DFT results

Calculations on the (111) surface of ReGeSb (P4/nmm) with GGA-PBEsol yield a work function of 4.59 eV.